DFT results

Within MACE-MPA-0 (machine-learned potential), ordered Ga₀.₅Al₀.₅Sb in #216 is found to have a polycrystalline longitudinal elastic wave velocity vl of 4.260 km/s, a transverse sound velocity vt of the polycrystalline aggregate of 2.331 km/s and a Debye temperature derived from elastic moduli of 249.5 K. Within DFT-PBEsol, GaAlAsP in I212121 is found to have a polycrystalline longitudinal elastic wave velocity vl of 5.941 km/s, a transverse sound velocity vt of the polycrystalline aggregate of 3.391 km/s and a Debye temperature derived from elastic moduli of 403.5 K. Within DFT-PBEsol, zincblende Si₀.₅Ge₀.₅ is found to have a polycrystalline longitudinal elastic wave velocity vl of 6.341 km/s, a transverse sound velocity vt of the polycrystalline aggregate of 3.801 km/s and a Debye temperature derived from elastic moduli of 450.6 K. Within SevenNet-l3i5 (machine-learned potential), L12 Ag₃Au in #221 is found to have a polycrystalline longitudinal elastic wave velocity vl of 3.345 km/s, a transverse sound velocity vt of the polycrystalline aggregate of 1.353 km/s and a Debye temperature derived from elastic moduli of 173.9 K.